Crystal, Space group, Theory, Result
BrCl₈Cs₃Ge₃, "Cm, No. 8", r²SCAN+rVV10, mass density 3.47 g/cm³; energy of cohesion 3.32 eV/atom
K3NbTe3Se, Pnma, r²SCAN+rVV10, mass density 3.80 g/cm³; energy above the lowest-energy combination of other phases -10 meV atom⁻¹; energy of cohesion 3.53 eV/atom
BCSc₃, "R3̄m, No. 166", r2SCAN, mass density 3.26 g/cm³; energy of cohesion 5.77 eV/atom; electronic DOS g(EF) 0.56 per eV per atom
Ra₂Se₄Zr, "Pnma, No. 62", r²SCAN+rVV10, mass density 5.94 g/cm³; energy above the lowest-energy combination of other phases 76 meV atom⁻¹; energy of cohesion 4.82 eV/atom
AsZr₃, "I4̄, No. 82", r2SCAN, mass density 6.94 g/cm³; energy above the lowest-energy combination of other phases 16 meV atom⁻¹; energy of cohesion 5.80 eV/atom; electronic DOS g(EF) 0.52 per eV per atom
GaNaSe₂, "Fdd2, No. 43", r²SCAN+rVV10, mass density 4.17 g/cm³; energy of cohesion 3.39 eV/atom
AlHSnSr, "P3m1, No. 156", r²SCAN+rVV10, mass density 4.41 g/cm³; energy above the lowest-energy combination of other phases -66 meV atom⁻¹; energy of cohesion 3.44 eV/atom
Br₄Cu₂NaRb, "I222, No. 23", r2SCAN, mass density 3.69 g/cm³; energy above the lowest-energy combination of other phases 41 meV atom⁻¹; energy of cohesion 2.96 eV/atom